Co3NiAl2 in #8 by EAM (force field) (remark: doubtful: it relaxed to a cell whose proportions differ from the given one's by over 8%) → volume 12.7 Å³/atom
Mn3FeNi2 in #123 by MACE-MPA-0 (machine-learned potential) → shear modulus (Hill average) 63.35 GPa, Young's modulus (Hill average) 165.2 GPa, elastic constant C11 164.1 GPa, elastic constant C12 125.2 GPa, elastic constant C13 127.4 GPa, elastic constant C33 177.9 GPa
Zn3S2Se in #186, at 2 GPa by GGA-PBEsol → volume 19.8 Å³/atom
WMo3S7Te in #156 by rev-vdW-DF2 → calculated band gap 0.43 eV
Ti2CoPd2Si4 in #164, +1.6% uniaxial strain along [11-20] by GGA-PBEsol → density of states within about 0.2 eV of the Fermi level 0.595 states/eV per atom, energy relative to the unstrained cell 1.518 meV/atom, uniaxial stress, positive in tension 2.275 GPa
Mn2Ir4InAl in P4/mmm by HSE → magnetic moment 1.08 μB/atom
W2VS5Te in #156 by HSE06+D3(BJ) → magnetic moment 0.11 μB/atom
Au3Ag4 in #139 by GGA-PBEsol → calculated band gap 0.00 eV
HfAgSi2 in P4/nmm by HSE03+SOC → density of states within about 0.2 eV of the Fermi level 0.392 states/eV per atom
ZrMoS2Te2 in #187 by HSE12 → calculated band gap 0.00 eV
TiPdNiGa in #216 by vdW-DF3-opt1 → lowest optical phonon at the zone centre (negative if imaginary) 90.58 cm⁻¹
MnFeSe2F2 in Pm by r²SCAN+rVV10 (remark: doubtful: it includes the strain energy of another functional's geometry) → formation energy -1.33 eV/atom
UIr3 in #221 by r²SCAN → density of states within about 0.2 eV of the Fermi level 0.983 states/eV per atom, mean Fermi velocity 2.620 10⁵ m/s, shear modulus (Hill average) 134.3 GPa, Young's modulus (Hill average) 348.9 GPa, elastic constant C11 455.8 GPa, elastic constant C12 205.5 GPa
TiCu2Al in #123 by HSE → elastic Debye temperature 494.4 K
zinc-blende Si0.5Ge0.5 by GGA-PBEsol → calculated band gap 0.47 eV [experiment: Si0.5Ge0.5 (alloy, amorphous): optical gap 1.43 eV (film, hydrogenated a-Si,Ge:H, about 50 at.% Ge, magnetron sputtered, Tauc plot)]
BaSc2Al2O7 in #176, at 4.5 GPa by HSE → lattice constant a 5.169 Å, lattice constant c 13.49 Å, density 4.182 g/cm³, mean distance to the nearest neighbour 1.889 Å, mean distance from the Sc site to its 6 nearest neighbours 2.095 Å
Zr3Te2Se in #155 by r²SCAN → volume 22.8 Å³/atom
TiBr2I2 in #65 by CAM-B3LYP → calculated smallest direct gap 4.006 eV
Mg4PtRh in Cmmm by HSE12s → density of states within about 0.2 eV of the Fermi level 0.190 states/eV per atom
Lu4ScGa5 in #123 by MS-B86bl → density of states within about 0.2 eV of the Fermi level 0.466 states/eV per atom
Ge3TeSeS4, 2D sheet, on the lattice of Sn3TeSeS4 by rSCAN (remark: doubtful) → hole mass (harmonic mean over directions) 5.151 m_e
Ru2FeAl in #225, +1.6% biaxial strain in the (110) plane by HSE (remark: not the ground state) → density of states within about 0.2 eV of the Fermi level 0.572 states/eV per atom, spin polarisation near the Fermi level 67.03 %, largest spin moment on one atom 3.430 μB
ReO3-type WO3, at 20 GPa by GGA-PBEsol → calculated band gap 0.69 eV [experiment: WO3 (P21/c) at ambient pressure: band gap 2.7 eV (indirect)]
CoPd7 in Fm-3m by GGA-PBEsol → bulk modulus 204 GPa